Calculated properties

cubic La2O3, La-site Nb, on the 24d site with 6 O neighbours at a mean 2.45 Å by DFT (r2SCAN) (remark: the spin is unsure) -> Nb site-projected magnetic moment inside the PAW augmentation sphere, defect charge -1 0.49 Bohr magnetons, Nb site-projected magnetic moment inside the PAW augmentation sphere, defect charge -2 0.40 Bohr magnetons